According to r2SCAN, CaYAl₄ (F-43m) has a CIELAB a* − b* of -8.
According to r2SCAN, Zr2Al4C5 (R-3m) has a CIELAB a* − b* of -9.
According to r2SCAN, CaIrB (Cmce) has a CIELAB a* − b* of -1.
At the r2SCAN level, Li6Cu8Al15 (P-3m1) shows a CIELAB a* − b* of 3.